Computed values

DFT (PBEsol) predicts that B<sub>6</sub>CaO<sub>12</sub>Sr<sub>2</sub> (#148) (keeping the Ba<sub>2</sub>CaB<sub>6</sub>O<sub>12</sub> lattice) has a hole mass (harmonic mean over directions) of 2.786 m_e and a median energy of the optical transitions of 10.61 eV.

MACE-MPA-0 (machine-learned potential) gives AgCu (#11) (remark: doubtful) a shear modulus (Hill average) of 21.90 GPa, a Young's modulus (Hill average) of 61.35 GPa, a Poisson's ratio (Hill average) of 0.400, a longitudinal speed of sound in a polycrystal of 3.739 km/s, a transverse speed of sound in a polycrystal of 1.524 km/s and an elastic Debye temperature of 207.8 K.

SCAN+rVV10 predicts that BaF<sub>6</sub>Os (#166) has a magnetic moment of 0.25 μB/atom.

SevenNet-l3i5 (machine-learned potential) gives Sc2NO (R-3m) a lowest optical phonon at the zone centre (negative if imaginary) of 167.5 cm⁻¹.

DFT (r2SCAN) predicts that Ag<sub>2</sub>Cu<sub>2</sub>Pd<sub>5</sub>Sn<sub>3</sub> (#44) ([001] axis strained uniaxially by -2.4%) has a longest distance from Ag to its first shell of neighbours of 3.076 Å and a mean transverse strain of 1.013 %.

MACE-MPA-0 (machine-learned potential) predicts that BaSrCrSnO6 (F-43m) (+3% biaxial strain in the (001) plane) has an energy relative to the unstrained cell of 10.28 meV/atom and a mean in-plane stress, positive in tension of 5.000 GPa.

DFT (r2SCAN) gives BaCu<sub>2</sub>MgP<sub>2</sub> (#164) (biaxially strained by +3% in the (10-10) plane, cell otherwise fixed) a density of states within about 0.2 eV of the Fermi level of 0.090 states/eV per atom, an energy relative to the unstrained cell of 17.10 meV/atom and a mean in-plane stress, positive in tension of 4.695 GPa.

DFT (PBEsol) gives SeSnTeZn (#9) (remark: doubtful: the gap is so narrow that the bands may be inverted) a hole mass (harmonic mean over directions) of 0.279 m_e.

DFT (PBEsol) predicts that Fe<sub>2</sub>HfIn (#123) (keeping the TiFe<sub>2</sub>In lattice) has a mean distance to the nearest neighbour of 2.600 Å and a mean distance from the Hf site to its 14 nearest neighbours of 2.772 Å.

Hartree-Fock gives Cs4Te3Se (Pm) a median energy of the optical transitions of 12.02 eV.

DFT (r2SCAN) predicts that Hg<sub>2</sub>MgS<sub>3</sub> (#9) has a hole mass (harmonic mean over directions) of 0.384 m_e and a median energy of the optical transitions of 5.031 eV.

DFT (PBEsol) gives α-Pt<sub>2</sub>Si a density of states within about 0.2 eV of the Fermi level of 0.249 states/eV per atom, a mean Fermi velocity of 10.49 10⁵ m/s, a shear modulus (Hill average) of 69.41 GPa, a Young's modulus (Hill average) of 189.3 GPa, an elastic constant C11 of 316.2 GPa and an elastic constant C12 of 220.0 GPa.